First-principles data

1. Ba2Pd6P3 in P-62m: DFT (r2SCAN) unscreened free-carrier plasma energy ħω_p 2.39 eV, lowest principal unscreened plasma frequency 2.24 eV, lowest bulk plasmon energy 12.63 eV, solar absorptance of an opaque sample 50 %, fraction of daylight transmitted by a 10-nm-thick film 32 %, hyperbolic bandwidth 0.00 eV